{"compound": "PbSe", "system": "sheet, biaxial in-plane strain ε = +1%", "method": "HSE06", "ionization potential (IP) [eV]": 4.8}
{"compound": "Cr4S3OBr4", "system": "sheet", "method": "r²SCAN", "remark": "doubtful", "ionization potential (IP) [eV]": 6.3}
{"compound": "MoS2", "system": "sheet", "method": "MS2", "ionization potential (IP) [eV]": 6.1}
{"compound": "InS", "system": "sheet, +2.4% uniaxial strain along the shortest lattice vector", "method": "r²SCAN", "ionization potential (IP) [eV]": 6.6}